Calculated properties

At the r²SCAN-D4//ωB97X-D3(BJ) level, the gas-phase dissociative electron attachment e⁻ + tBu-dad → (CH3)2CNCHCHNC(CH3)3 + CH3⁻ (parent molecule: 1,4-di-tert-butyl-1,4-diazabutadiene) (remark: not checked against measurements) shows a thermodynamic threshold energy at 0 K of 2.47 eV.